First-principles data

Formula & Case & Method & Remark & Result \\
\hline
amorphous In-Ga-Zn oxide (In:Ga:Zn = 1:3:2) & O atom (neighbours Ga at 1.82 Å (which has 3 O), Ga at 1.87 Å (4 O), Ga at 1.98 Å (4 O); 2.84 Å from the defect) at an O vacancy holding one H (charge +1; as H on metal; the missing O was bonded to 2 Ga and 1 Zn; nearest metals Ga at 2.0 Å, Ga at 2.0 Å, Zn at 2.9 Å, Ga at 3.2 Å and Ga at 3.3 Å) & HSE06 on r2SCAN geometries & such values missed their lab check; a learned potential made the glass & quadrupole coupling C_Q of ¹⁷O 5.36 MHz; field-gradient asymmetry η 0.37 \\
amorphous InGaZnO4 of low density (5.53 g/cm³) & O atom (bonded to 2 In, 1 Ga and 1 Zn at 1.92 to 2.31 Å), defect-free, quenched sample 2 & LAK on r2SCAN geometries & such values missed their lab check; a learned potential made the glass & quadrupole coupling C_Q of ¹⁷O 3.90 MHz \\
amorphous In-Ga-Zn oxide (In:Ga:Zn = 5:1:6) & O atom (bonded to 2 In and 1 Ga; 2.94 Å from the defect) at an O vacancy (charge +2; the missing O was bonded to 3 In; nearest metals In at 2.3 Å, In at 2.5 Å, In at 3.0 Å, In at 3.2 Å and In at 3.3 Å) & DFT-r2SCAN & such values missed their lab check; a learned potential made the glass; includes a lasting rearrangement of the glass & quadrupole coupling C_Q of ¹⁷O 6.72 MHz; field-gradient asymmetry η 0.10 \\
amorphous InGaZnO_x (In/Ga/Zn molar ratio 5/1/3) & O atom (bonded to 2 In and 2 Zn; 3.54 Å from the defect) at an O vacancy holding one H (charge -1; as H on metal; the missing O was bonded to 2 In, 1 Ga and 1 Zn; nearest metals In at 1.8 Å, In at 1.9 Å, In at 2.7 Å, In at 3.3 Å and Ga at 3.6 Å) & LAK on r2SCAN geometries & such values missed their lab check; a learned potential made the glass; it may ionize in a larger cell; metals trap two of the electrons, and in HSE06 such forms are almost never as stable as charge +1 & quadrupole coupling C_Q of ¹⁷O -2.12 MHz \\
amorphous In-Ga-Zn oxide (In:Ga:Zn = 1:3:6) & O atom (bonded to 2 Ga and 2 Zn at 1.92 to 2.01 Å), defect-free, quenched sample 4 & r2SCAN with semicore states & such values missed their lab check; a learned potential made the glass & quadrupole coupling C_Q of ¹⁷O 2.92 MHz \\
amorphous In-Ga-Zn oxide (In:Ga:Zn = 2:1:1) & O atom (bonded to 1 In, 1 Ga and 1 Zn; 3.04 Å from the defect) at an O vacancy holding one H (charge +1; as H on metal; the missing O was bonded to 1 Ga and 2 Zn; nearest metals Ga at 1.9 Å, Zn at 2.0 Å, Zn at 2.8 Å, Zn at 3.0 Å and Zn at 3.3 Å) & DFT-r2SCAN & such values missed their lab check; a learned potential made the glass; the sign means little, as η is near 1 & quadrupole coupling C_Q of ¹⁷O 3.73 MHz; field-gradient asymmetry η 0.90 \\
amorphous InGaZnO_x (In/Ga/Zn molar ratio 1/2/1) & O atom (bonded to 2 Ga and 2 Zn; 2.86 Å from the defect) at an O vacancy holding two H (charge +2; as one H on metal and a hydroxyl; the missing O was bonded to 1 In, 2 Ga and 1 Zn; nearest metals Ga at 1.7 Å, Ga at 2.2 Å, In at 2.4 Å, Zn at 2.5 Å and Zn at 3.6 Å) & LAK on r2SCAN geometries & such values missed their lab check; a learned potential made the glass & quadrupole coupling C_Q of ¹⁷O 3.38 MHz \\
amorphous In-Ga-Zn oxide (In:Ga:Zn = 1:4:1) & O atom (bonded to 2 In and 2 Ga; 3.52 Å from the defect) at interstitial H (charge +1; as a hydroxyl; nearest metals Ga at 2.4 Å, Ga at 2.5 Å, Ga at 2.6 Å, Ga at 2.6 Å and In at 2.7 Å) & DFT-r2SCAN & such values missed their lab check; a learned potential made the glass & quadrupole coupling C_Q of ¹⁷O 2.12 MHz; field-gradient asymmetry η 0.72 \\